First-principles data

| formula | symmetry | method | volume per atom [Å^3/atom] |
|---|---|---|---|
| ordered K2S0.5Se0.5 | R-3m, rhombohedral | PET-OMAD-S (machine-learned potential) | 35 |